First-principles data

ScO2 in C2/m, +1.2% biaxial strain in the (001) plane / hybrid DFT (HSE06) / longest center-to-vertex distance in the O coordination polyhedron: 2.147 angstrom / strain along the (001) plane normal: -1.148 %
V3CrC2N2 in P-6m2 / hybrid DFT (HSE06) / largest local magnetic moment (spin contribution): 1.215 Bohr magnetons
NbTiSe4 in C2/m / SevenNet-0 (machine-learned potential) / lowest optical-branch frequency at the BZ center (negative for an imaginary mode): 11.25 cm^-1
In2Ir in Fddd, -1.5% isotropic strain within the (001) plane / DFT (r2SCAN) / longest center-to-vertex distance in the In coordination polyhedron: 3.134 angstrom / strain along the (001) plane normal: 1.219 %
AlNi4Y2Si3 in P-4m2, +1.6% isotropic strain within the (001) plane / BEEF-vdW / cell volume per atom: 16 Å³/atom
SnAg2S2Te in Cmc21 / AM05 / cell volume per atom: 27 Å³/atom
Ni9TiZrY in R3m, -2% isotropic strain within the (0001) plane / DFT (r2SCAN) / cell volume per atom: 13 Å³/atom
ordered Mg0.5Hg0.5Te in Pmn21 / PET-OMAD-S (machine-learned potential) / Hill-averaged shear modulus G_H: 8.52 GPa / modulus of elasticity (Hill average): 23.71 GPa / Voigt-Reuss-Hill Poisson ratio ν_VRH: 0.392 / polycrystalline longitudinal elastic wave velocity v_l: 2.861 km/s / aggregate shear-wave velocity V_S: 1.204 km/s / Debye temperature from elastic wave velocities: 125.2 K